Simulation summary

| formula | functional | remark | E_m^vac along [1-10] for Cu [eV] | E_m^vac along [11-1] for Cu [eV] | self-interstitial migration barrier along [1-10] (Cu) [eV] | self-interstitial migration barrier along [11-1] (Cu) [eV] |
|---|---|---|---|---|---|---|
| Cu self-diffusion along the Σ3 (112)[1-10] symmetric tilt grain boundary in fcc Cu | r2SCAN | this method missed its lab check | 0.37 | 0.67 | 0.39 | 0.39 |